amorphous InGaZnO4 with 6.9 OH per nm², band of the Ga-O stretch of OH bonded to Ga and In (one mode per cell) at the reacting site after the step O-SiH2(NHtBu)* + H2O → O-SiH2(OH)* + tBuNH2 (earlier: SiH2(NHtBu)2 binds at O-H and loses NHtBu as tBuNH2), 1.2 nm² cell | r2SCAN+rVV10 (remark: such values missed their lab check in r2SCAN+rVV10; one small patch, and a learned potential made the glass; the product may have lower forms) | harmonic frequency ω 549 cm^-1 | harmonic frequency of the deuterated isotopologue (D replacing H) 518 cm^-1
low quartz (SiO2), Sn–P defect pair (SnSi–PSi), charge 0, spin 1/2, about C1 symmetry, nucleus: P with 4 O at 1.49 to 1.55 Å, part of the defect, 3.19 Å from the atom with the most spin | PBEsol on HSE06 geometries (remark: the isotropic part lacks core polarization; in a test radical the isotropic part was over 25% off the all-electron value) | isotropic component of the phosphorus-31 hyperfine tensor 8.76 MHz | ³¹P dipolar HFC A_dip (A∥ = A_iso + 2A_dip) 3.51 MHz
oxygen vacancy (V_O) close to the interface between amorphous Al2O3 and amorphous SiO2, 5.2 Å into the amorphous Al2O3 from interface 1, total charge +2, reaction: H in the O vacancy + H on a nearby anion → the vacancy + H2 | r²SCAN (remark: one path at one site in one model; an end point may not be fully relaxed; may include a change elsewhere in the stack; only H's modes are counted, with one too many at the saddle; not checked against measurements) | zero-point vibrational energy (ZPVE) correction to the forward barrier height, with H -0.054 eV | zero-point correction to the forward migration or reaction barrier for ²H -0.038 eV | zero-point vibrational energy correction to the reverse activation barrier, ordinary hydrogen (¹H) 0.009 eV | zero-point shift of the backward barrier, ²H 0.006 eV | reaction ZPE change, products minus reactants, with ¹H -0.063 eV | reaction-energy shift from zero-point motion for ²H -0.044 eV
ionization of [Pb(C4H4O6)(H2O)2] in water to its conjugate base [Pb(C4H3O6)(H2O)2]⁻ and H⁺, ligand, in any protonation state: L-tartrate | ωB97M-V/SMD//B3LYP-D4 with 12 explicit outer waters (remark: this method missed its lab check; the method's mean absolute error on like measurements is 1.6 log units) | −log Ka at 25 °C 4.7 | standard molar Gibbs energy of reaction at 25 °C 27.0 kJ/mol
m-HfO2, La–La defect pair (LaHf–LaHf), charge -1, spin 1/2, about C1 symmetry, nucleus: O with 2 Hf at 2.08 to 2.12 Å and 2 La at 2.38 to 2.39 Å, 2.52 Å from the atom with the most spin | r2SCAN on HSE06 geometries (remark: this charge is never the stable one) | local spin population from Voronoi analysis 0.055 electrons
OH-terminated amorphous Al2O3 (7.2 OH nm⁻²), surface Al atom (bonded to 5 O, and to N of the adsorbate; 1.9 Å below the adsorbate-free surface's top heavy atom) beside intact adsorbed (3-aminopropyl)triethoxysilane, adsorbate coverage of 0.45 per nm² | PBEsol ΔSCF on r2SCAN+rVV10 geometries (remark: its lab check passed, but had no case like this; one small patch, and a learned potential made the glass; the surface is metastable, as it has a lower form) | Al 2p3/2 binding energy shift relative to the substrate peak 0.37 eV
the aqueous oxidation of the Ge-Si bond of GeH2(SiH3)-SiH3 (a cluster model of SiGe) by H2O2, 4 further explicit waters, etchant at 1 mol/L, multistep oxidation | r2SCAN-D4/SMD//B3LYP-D4 (remark: this method missed its lab check; ωB97M-V's barriers for Ge and SiGe are far above those from measured etch rates) | ΔG‡(25 °C, largest rise from reactants or any earlier minimum) 88.6 kJ/mol | log10 of the Eyring rate constant per bond (s⁻¹) at 25 °C and 1 M etchant -2.7
CO(ads) on Si-terminated t-WSi2(112) (O precoverage = 12.9 nm⁻²), A = 1.24 nm² | rev-vdW-DF2 (remark: the surface itself rearranges; may include a further rebuilding of the surface) | net adsorbate charge (Bader partitioning of the electron density) -0.60 e | work function shift upon adsorption 0.22 eV | harmonic ν_max of the adsorbate 1819 cm^-1